Calculated properties

compound & system & functional & remark & QTAIM charge of the attacked Ge center [e] & Bader charge on the leaving Ge atom [e] & atoms-in-molecules (AIM) net charge of the molecule's chlorine [e] & Bader charge on the transferred H atom [e] \\
\hline
vitreous GeSe & reaction Ge-Ge + HCl → Ge-Cl + H-Ge of one molecule with one Ge-Ge bond, at one 2.52 Å bond picked as typical, with the attacked Ge bonded to 4 Ge, and the leaving Ge to 2 Se and 2 Ge at angles of 85°, 114° and 120° to the bond, in the product & r²SCAN+rVV10 & a learned potential made the glass; other bonds change too & 0.45 & 0.81 & -0.57 & -0.30 \\